{"formula": "hexagonal Ag1 In1 Sr1", "sg": "P-62m", "xc": "GGA-PBEsol", "mean atomic volume [Å³/atom]": 26.1}
{"formula": "triclinic Ag3 Hg2 Li1 Se8 Si2", "sg": "P1", "xc": "GGA-PBEsol", "mean atomic volume [Å³/atom]": 24.8}